Calculated properties

[MS-B86bl] Al2NiSr (space group #63): D(E) averaged from about 0.4 eV below to about 0.4 eV above E_F = 0.497 states/eV per atom
[HSE] PbSrSe2(110) surface (space group #123), 12.3 Å slab: E_vac − E_VBM = 4.50 eV
[GGA-PBEsol] GaIrV6 (space group #200), neutral gallium monovacancy, 32-atom cell, μ_i = μ_i(pure element): defect formation enthalpy ΔH_f = 3.98 eV
[HSE12s] CuAgCo2(11-20) surface (space group #160), 6.5 Å slab: net magnetization = 1.07 μB/atom
[HISS] Pb2Ru (space group #140): theoretical band-gap energy = 0.00 eV
[MACE-MPA-0 (machine-learned potential)] Sn3Sc4Y2O2 (space group #139): single-crystal elastic constant C44 = 47.49 GPa, Poisson's ratio (Voigt–Reuss–Hill average) = 0.246, polycrystalline longitudinal sound velocity = 5.329 km/s, polycrystalline transverse sound velocity = 3.092 km/s, Debye temperature from elastic constants = 367.6 K
[r²SCAN] AuPtNb(001) surface (space group #63), 4.6 Å slab: mean distance to the closest neighbouring atom = 2.721 Å, film thickness t from the outermost nuclear positions = 2.868 Å, separation of the closest pair of atoms = 2.672 Å
[DD-r2SCANH] Cu2SrGeS4 (space group #154), neutral sulfur interstitial, 24-atom supercell: theoretical largest E_g near the Fermi energy = 1.193 eV, theoretical electronic gap between occupied and empty levels = 0.694 eV [experiment: undoped Cu2SrGeS4 (trigonal): band gap = 2.8 eV]
[PET-OMat-S (machine-learned potential)] CuGaAl (space group P4/nmm): volume = 16.2 Å3/atom
[PBEsol+SOC] Mn2YbGe2(100) surface (space group #139), 5.8 Å slab: surface energy σ = 1.75 J/m^2
[GGA-PBEsol] ZnAu4Ba2Ge3 (space group #115): D(E) averaged from about 0.4 eV below to about 0.4 eV above E_F = 0.446 states/eV per atom
[HSE] ordered Sn0.25Ge0.625Si0.125 (space group #6): D(E) averaged from about 0.4 eV below to about 0.4 eV above E_F = 0.023 states/eV per atom